compound & symmetry & theory & calculated smallest valence-to-conduction band separation at the same k-point [eV] & calculated band gap with SOC [eV] \\
\hline
ordered MgTe$_{0.2}$Se$_{0.8}$ & I4/m & HSE06 hybrid DFT & 2.48 & 2.08 \\